Computed values

rev-vdW-DF2 gives the tetragonal Ge1 Si1 W1 (110) surface in I4mm (4.6 Å film) (remark: doubtful: it includes the strain energy of another functional's geometry) a γ_surf of 2.05 J/m^2.
EAM (force field) predicts that the (001) surface of W2Re in Fmmm (6.6 Å film) has a γ_surf of 2.50 J/m^2.